Relaxed structures from a DFT study of atomic I adsorbed on Si-terminated NbSi2(10-12) precovered with 7.8 CH3 per nm²

They can include metastable forms and reference structures, such as a clean host or a free molecule. Learned potentials proposed many of the starting structures, and made any amorphous part.

A slab (C12H36INb27Si60), relaxed in rev-vdW-DF2 with the first 45 atoms held:
136
Lattice="14.3393 0 0 -4.658 10.7008 0 0 0 25" pbc="T T F"
Si 10.837 1.617 6
Si 6.56 2.243 6.037
Si -0.275 5.184 6
Si 9.787 5.81 6.037
Si 2.952 8.751 6
Si -1.325 9.377 6.037
Si 13.782 0.504 6.487
Si 2.67 4.071 6.487
Si 5.897 7.638 6.487
Nb 8.364 0.541 6.881
Si 4.105 1.081 6.863
Nb 11.592 4.108 6.881
Si 7.332 4.648 6.863
Nb 0.479 7.674 6.881
Si 10.559 8.215 6.863
Nb 0.284 2.986 7.313
Nb 3.511 6.553 7.313
Nb 6.738 10.12 7.313
Nb 1.702 0.082 7.744
Nb 4.929 3.648 7.744
Nb 8.156 7.215 7.744
Si 9.119 3.031 7.763
Si -1.993 6.598 7.763
Si 1.234 10.165 7.763
Si 12.238 1.901 8.138
Si 1.126 5.468 8.138
Si 4.353 9.035 8.138
Si 6.803 2.023 8.588
Si 2.526 2.649 8.626
Si 10.03 5.59 8.588
Si 5.753 6.216 8.626
Si -1.082 9.157 8.588
Si 8.981 9.783 8.626
Si 9.748 0.911 9.076
Si -1.364 4.478 9.076
Si 1.863 8.045 9.076
Nb 4.331 0.947 9.47
Si 0.071 1.487 9.451
Nb 7.558 4.514 9.47
Si 3.298 5.054 9.451
Nb 10.785 8.081 9.47
Si 6.525 8.621 9.451
Nb 10.589 3.393 9.901
Nb -0.523 6.96 9.901
Nb 2.704 10.526 9.901
Nb 12.011 0.5 10.302
Si 5.076 3.451 10.316
Nb 0.891 4.043 10.255
Si 8.304 6.992 10.315
Nb 4.13 7.611 10.304
Si -2.758 10.595 10.372
Si 8.203 2.304 10.681
Si 11.446 5.853 10.679
Si 0.335 9.409 10.711
Si 2.755 2.456 11.138
Si 4.957 10.213 11.134
Si 9.154 9.563 11.226
Si 12.826 3.06 11.271
Si 5.98 6.013 11.298
Si 1.708 6.62 11.272
Si 5.652 1.331 11.758
Si 8.901 4.897 11.78
Si -2.132 8.492 11.82
Nb 3.565 4.952 11.95
Nb 6.767 8.554 11.96
Nb 0.308 1.383 12.064
Si 10.378 1.91 12.138
Si 2.527 8.991 12.133
Si -0.723 5.452 12.162
Nb 9.836 7.313 12.345
Nb 6.559 3.731 12.392
Nb 3.22 0.321 12.676
Nb 7.968 0.818 12.756
Si 1.218 4.216 12.836
Nb 11.157 4.444 12.783
Si 12.06 0.343 12.929
Si 4.49 7.682 12.869
Nb 0.126 7.999 12.883
Si -3.758 9.783 13.146
Si 4.252 2.756 13.269
Si 7.49 6.356 13.284
Si 1.025 10.33 13.53
Si 8.864 3.113 13.596
Si -2.196 6.687 13.661
Si 5.254 9.96 13.758
H 3.375 5.497 13.996
Si 1.737 2.2 14.064
C 4.041 6.394 14.197
H -1.257 4.039 14.29
H 9.583 7.694 14.418
Si 13.456 1.562 14.459
H 11.522 3.048 14.477
H 6.279 3.746 14.589
C 9.806 8.798 14.587
H 4.95 6.046 14.696
C 12.571 3.214 14.823
C 5.283 3.255 14.825
H 8.825 9.215 14.848
H 7.586 0.933 14.884
H 3.406 6.921 14.928
C 6.728 0.197 15.029
C -1.686 10.468 15.013
C 7.366 6.306 15.213
H -1.458 9.403 15.158
C 9.251 3.498 15.445
H 4.733 4.028 15.38
H 5.539 2.437 15.506
H 10.466 8.78 15.465
H 2.497 10.004 15.501
H -2.649 10.658 15.514
H 3.73 0.333 15.578
H 9.851 4.402 15.635
H 6.724 5.522 15.637
H 8.376 6.16 15.626
C -2.371 6.63 15.584
H 6.999 7.28 15.567
I 0.904 7.468 15.55
C 5.418 9.669 15.653
H 6.088 0.7 15.766
H 9.794 2.636 15.866
C 1.822 2.732 15.896
H 12.51 3.491 15.887
H 10.946 6.326 15.856
H 6.407 9.273 15.923
H 2.729 3.337 16.047
H 8.303 3.607 15.994
H -1.662 5.883 15.965
H 4.654 8.958 16.008
H 0.96 3.368 16.149
H -2.132 7.581 16.08
C 13.516 0.764 16.193
H 5.265 10.62 16.189
H 9.625 10.696 16.331
H 12.538 0.33 16.451
H 1.86 1.878 16.586
H -0.623 1.571 16.914

A slab (C12H36INb27Si60), relaxed in rev-vdW-DF2 with the first 45 atoms held:
136
Lattice="14.3393 0 0 -4.658 10.7008 0 0 0 25" pbc="T T F"
Si 10.837 1.617 6
Si 6.56 2.243 6.037
Si -0.275 5.184 6
Si 9.787 5.81 6.037
Si 2.952 8.751 6
Si -1.325 9.377 6.037
Si 13.782 0.504 6.487
Si 2.67 4.071 6.487
Si 5.897 7.638 6.487
Nb 8.364 0.541 6.881
Si 4.105 1.081 6.863
Nb 11.592 4.108 6.881
Si 7.332 4.648 6.863
Nb 0.479 7.674 6.881
Si 10.559 8.215 6.863
Nb 0.284 2.986 7.313
Nb 3.511 6.553 7.313
Nb 6.738 10.12 7.313
Nb 1.702 0.082 7.744
Nb 4.929 3.648 7.744
Nb 8.156 7.215 7.744
Si 9.119 3.031 7.763
Si -1.993 6.598 7.763
Si 1.234 10.165 7.763
Si 12.238 1.901 8.138
Si 1.126 5.468 8.138
Si 4.353 9.035 8.138
Si 6.803 2.023 8.588
Si 2.526 2.649 8.626
Si 10.03 5.59 8.588
Si 5.753 6.216 8.626
Si -1.082 9.157 8.588
Si 8.981 9.783 8.626
Si 9.748 0.911 9.076
Si -1.364 4.478 9.076
Si 1.863 8.045 9.076
Nb 4.331 0.947 9.47
Si 0.071 1.487 9.451
Nb 7.558 4.514 9.47
Si 3.298 5.054 9.451
Nb 10.785 8.081 9.47
Si 6.525 8.621 9.451
Nb 10.589 3.393 9.901
Nb -0.523 6.96 9.901
Nb 2.704 10.526 9.901
Nb 12.011 0.5 10.302
Si 5.076 3.451 10.316
Nb 0.891 4.043 10.256
Si 8.304 6.992 10.315
Nb 4.13 7.611 10.304
Si -2.758 10.595 10.372
Si 8.203 2.304 10.681
Si 11.446 5.853 10.679
Si 0.335 9.409 10.711
Si 2.755 2.456 11.138
Si 4.957 10.213 11.134
Si 9.154 9.563 11.226
Si 12.826 3.06 11.271
Si 5.98 6.013 11.298
Si 1.708 6.62 11.272
Si 5.652 1.331 11.758
Si 8.901 4.897 11.78
Si -2.132 8.492 11.82
Nb 3.565 4.952 11.95
Nb 6.767 8.554 11.961
Nb 0.308 1.383 12.064
Si 10.378 1.91 12.138
Si 2.527 8.991 12.134
Si -0.723 5.452 12.162
Nb 9.835 7.313 12.344
Nb 6.559 3.731 12.392
Nb 3.22 0.32 12.676
Nb 7.967 0.817 12.756
Si 1.218 4.216 12.837
Nb 11.157 4.444 12.782
Si 12.059 0.343 12.929
Si 4.49 7.681 12.869
Nb 0.126 7.999 12.883
Si -3.758 9.782 13.146
Si 4.253 2.755 13.269
Si 7.49 6.355 13.284
Si 1.025 10.33 13.53
Si 8.863 3.113 13.597
Si -2.197 6.687 13.661
Si 5.253 9.959 13.758
H 3.374 5.498 13.996
Si 1.737 2.2 14.063
C 4.042 6.393 14.197
H -1.256 4.039 14.287
H 9.583 7.693 14.418
Si 13.455 1.561 14.458
H 11.522 3.05 14.479
H 6.278 3.748 14.589
C 9.806 8.798 14.587
H 4.95 6.044 14.695
C 12.572 3.215 14.822
C 5.284 3.255 14.825
H 8.824 9.214 14.847
H 7.586 0.933 14.885
H 3.408 6.921 14.928
C 6.728 0.196 15.029
C -1.687 10.468 15.013
C 7.367 6.306 15.214
H -1.458 9.403 15.159
C 9.25 3.494 15.448
H 4.732 4.027 15.38
H 5.541 2.437 15.505
I 0.903 7.468 15.55
H 10.465 8.78 15.464
H 2.497 10.004 15.501
H -2.65 10.658 15.514
H 3.729 0.334 15.578
H 9.849 4.398 15.64
H 6.723 5.524 15.638
H 8.376 6.157 15.625
C -2.372 6.63 15.584
H 7.003 7.281 15.567
C 5.414 9.665 15.653
H 6.087 0.699 15.766
H 9.794 2.632 15.866
C 1.821 2.734 15.895
H 12.514 3.492 15.886
H 10.944 6.326 15.855
H 6.407 9.276 15.925
H 2.727 3.34 16.045
H 8.302 3.6 15.997
H -1.664 5.882 15.965
H 4.657 8.945 16.003
H 0.959 3.37 16.148
H -2.132 7.58 16.08
C 13.514 0.765 16.193
H 5.25 10.612 16.192
H 9.618 10.692 16.331
H 12.534 0.336 16.451
H 1.86 1.881 16.585
H -0.62 1.571 16.913

A slab (C12H36INb27Si60), relaxed in rev-vdW-DF2 with the first 45 atoms held:
136
Lattice="14.3393 0 0 -4.658 10.7008 0 0 0 25" pbc="T T F"
Si 10.837 1.617 6
Si 6.56 2.243 6.037
Si -0.275 5.184 6
Si 9.787 5.81 6.037
Si 2.952 8.751 6
Si -1.325 9.377 6.037
Si 13.782 0.504 6.487
Si 2.67 4.071 6.487
Si 5.897 7.638 6.487
Nb 8.364 0.541 6.881
Si 4.105 1.081 6.863
Nb 11.592 4.108 6.881
Si 7.332 4.648 6.863
Nb 0.479 7.674 6.881
Si 10.559 8.215 6.863
Nb 0.284 2.986 7.313
Nb 3.511 6.553 7.313
Nb 6.738 10.12 7.313
Nb 1.702 0.082 7.744
Nb 4.929 3.648 7.744
Nb 8.156 7.215 7.744
Si 9.119 3.031 7.763
Si -1.993 6.598 7.763
Si 1.234 10.165 7.763
Si 12.238 1.901 8.138
Si 1.126 5.468 8.138
Si 4.353 9.035 8.138
Si 6.803 2.023 8.588
Si 2.526 2.649 8.626
Si 10.03 5.59 8.588
Si 5.753 6.216 8.626
Si -1.082 9.157 8.588
Si 8.981 9.783 8.626
Si 9.748 0.911 9.076
Si -1.364 4.478 9.076
Si 1.863 8.045 9.076
Nb 4.331 0.947 9.47
Si 0.071 1.487 9.451
Nb 7.558 4.514 9.47
Si 3.298 5.054 9.451
Nb 10.785 8.081 9.47
Si 6.525 8.621 9.451
Nb 10.589 3.393 9.901
Nb -0.523 6.96 9.901
Nb 2.704 10.526 9.901
Nb 12.01 0.493 10.307
Si 5.066 3.431 10.347
Nb 4.134 7.642 10.277
Si -2.777 10.598 10.339
Nb 0.912 4.061 10.406
Si 8.345 7.007 10.357
Si 8.2 2.298 10.693
Si 11.412 5.845 10.685
Si 0.325 9.42 10.701
Si 1.75 6.664 11.087
Si 4.958 10.211 11.124
Si 5.961 5.982 11.197
Si 9.18 9.528 11.243
Si 12.816 3.065 11.319
Si 2.683 2.455 11.45
Si 8.913 4.909 11.749
Si 5.62 1.353 11.835
Si -2.181 8.476 11.759
Nb 0.235 1.319 11.97
Nb 3.566 5.013 11.95
Si -0.772 5.418 12.041
Nb 6.722 8.524 11.975
Si 10.36 1.903 12.14
Si 2.54 8.987 12.111
Nb 6.61 3.761 12.408
Nb 3.309 0.145 12.534
Nb 9.791 7.297 12.579
Nb 7.937 0.778 12.739
Si 4.443 7.567 12.83
Nb 0.186 7.888 12.806
Si 12.032 0.326 12.945
Nb 11.134 4.488 12.864
Si 1.294 4.962 13.226
Si 7.318 6.303 13.186
Si -3.711 9.908 13.182
Si 4.238 2.887 13.35
Si -2.115 6.772 13.485
Si 1.019 10.246 13.53
Si 8.928 2.966 13.748
Si 5.22 9.927 13.751
Si 2.446 6.99 13.95
Si 13.554 1.678 14.327
H -1.534 4.066 14.254
H 9.074 8.162 14.391
H 11.386 2.895 14.509
H 6.345 4.219 14.528
C 6.529 5.334 14.646
C 9.719 9.057 14.623
C 12.427 3.16 14.783
C 2.97 0.104 14.877
H 7.609 0.711 14.878
H 1.06 3.163 14.939
H 5.541 5.756 14.874
H -0.222 7.996 14.912
H 8.925 9.746 14.942
C 1.022 4.262 14.992
C -1.156 7.351 15.031
C 6.626 0.178 15.055
H 2.233 0.886 15.113
C 4.115 2.981 15.264
I 9.97 5.763 15.276
H -2.073 9.872 15.312
H 3.882 0.336 15.444
H 4.163 4.045 15.535
H 0.089 4.569 15.478
H 7.185 5.38 15.527
H 10.345 8.782 15.48
H 1.862 4.587 15.618
H -0.836 6.475 15.613
C 5.551 9.595 15.618
H 6.037 0.886 15.65
H 3.191 2.559 15.671
C 9.069 2.614 15.655
H -1.799 7.982 15.658
H 2.245 10.02 15.684
H 9.242 1.538 15.803
H 4.964 2.479 15.751
C 2.768 6.985 15.836
H 6.104 8.653 15.755
H 12.409 3.428 15.851
H 6.163 10.416 16.024
C -0.446 1.072 16.122
H 8.111 2.869 16.137
H 3.497 6.216 16.139
H 3.18 7.961 16.132
H 0.374 0.358 16.244
H 9.864 3.16 16.177
H 4.622 9.55 16.207
H 1.836 6.822 16.398
H 12.985 0.657 16.591
H -0.182 1.981 16.688

A slab (C12H36Nb27Si60), relaxed in rev-vdW-DF2 with the first 45 atoms held:
135
Lattice="14.3393 0 0 -4.658 10.7008 0 0 0 25" pbc="T T F"
Si 10.837 1.617 6
Si 6.56 2.243 6.037
Si -0.275 5.184 6
Si 9.787 5.81 6.037
Si 2.952 8.751 6
Si -1.325 9.377 6.037
Si 13.782 0.504 6.487
Si 2.67 4.071 6.487
Si 5.897 7.638 6.487
Nb 8.364 0.541 6.881
Si 4.105 1.081 6.863
Nb 11.592 4.108 6.881
Si 7.332 4.648 6.863
Nb 0.479 7.674 6.881
Si 10.559 8.215 6.863
Nb 0.284 2.986 7.313
Nb 3.511 6.553 7.313
Nb 6.738 10.12 7.313
Nb 1.702 0.082 7.744
Nb 4.929 3.648 7.744
Nb 8.156 7.215 7.744
Si 9.119 3.031 7.763
Si -1.993 6.598 7.763
Si 1.234 10.165 7.763
Si 12.238 1.901 8.138
Si 1.126 5.468 8.138
Si 4.353 9.035 8.138
Si 6.803 2.023 8.588
Si 2.526 2.649 8.626
Si 10.03 5.59 8.588
Si 5.753 6.216 8.626
Si -1.082 9.157 8.588
Si 8.981 9.783 8.626
Si 9.748 0.911 9.076
Si -1.364 4.478 9.076
Si 1.863 8.045 9.076
Nb 4.331 0.947 9.47
Si 0.071 1.487 9.451
Nb 7.558 4.514 9.47
Si 3.298 5.054 9.451
Nb 10.785 8.081 9.47
Si 6.525 8.621 9.451
Nb 10.589 3.393 9.901
Nb -0.523 6.96 9.901
Nb 2.704 10.526 9.901
Nb 12.011 0.498 10.311
Si 5.079 3.443 10.317
Nb 0.889 4.044 10.259
Si 8.308 6.999 10.323
Nb 4.13 7.619 10.312
Si -2.758 10.606 10.371
Si 8.2 2.297 10.694
Si 11.424 5.841 10.684
Si 0.335 9.417 10.69
Si 2.757 2.455 11.134
Si 4.952 10.22 11.146
Si 1.721 6.61 11.225
Si 9.154 9.564 11.239
Si 12.816 3.049 11.28
Si 5.971 6.023 11.315
Si 5.646 1.317 11.796
Si 8.903 4.898 11.765
Si -2.155 8.506 11.771
Nb 3.563 4.955 11.95
Nb 6.758 8.556 11.968
Nb 0.312 1.375 12.068
Si 10.397 1.911 12.139
Si -0.736 5.401 12.082
Si 2.499 8.998 12.1
Nb 6.551 3.74 12.393
Nb 9.824 7.325 12.38
Nb 3.222 0.337 12.686
Nb 7.967 0.807 12.793
Si 1.222 4.257 12.844
Nb 11.144 4.429 12.846
Nb 0.076 7.949 12.777
Si 12.072 0.326 12.945
Si 4.453 7.719 12.887
Si -3.749 9.776 13.163
Si 4.246 2.773 13.272
Si 7.452 6.367 13.295
Si -2.159 6.681 13.517
Si 8.837 3.128 13.553
Si 1.004 10.237 13.559
Si 5.276 9.979 13.782
Si 1.746 2.231 14.049
H 3.545 5.445 14.037
C 3.791 6.532 14.244
H 11.648 2.954 14.337
H -1.149 3.994 14.335
Si 13.516 1.509 14.472
H 9.65 7.662 14.471
H 6.285 3.699 14.605
H 2.848 6.947 14.636
C 9.885 8.765 14.637
C 5.276 3.241 14.841
C 12.636 3.166 14.814
H 7.56 0.84 14.932
H -0.198 7.871 14.933
H 10.36 4.765 14.986
H 8.926 9.179 14.972
C 6.698 0.101 15.068
C 9.57 3.968 15.118
H 4.529 6.478 15.058
C -1.113 7.194 15.05
C -1.595 10.664 15.074
C 7.167 6.382 15.213
H -1.235 9.657 15.307
H 4.749 4.028 15.401
H 5.511 2.411 15.518
H -0.723 6.258 15.48
H 6.522 7.236 15.457
H -3.735 8.744 15.47
H 2.485 9.916 15.541
H 2.073 0.049 15.552
H 3.724 0.668 15.604
H 8.758 4.5 15.63
H 6.717 5.475 15.637
H 8.13 6.557 15.717
C 5.481 9.723 15.682
H 6.055 0.605 15.803
H 9.989 3.21 15.793
H -1.695 7.73 15.812
C 1.807 2.804 15.878
H 12.452 3.417 15.869
H 6.46 9.299 15.947
H 2.69 3.445 16.016
H 0.917 3.409 16.109
H 4.699 9.055 16.079
C 13.59 0.73 16.216
H 5.372 10.697 16.187
H -4.607 10.699 16.371
H 12.631 0.256 16.472
H 1.87 1.971 16.59
H -0.59 1.555 16.927
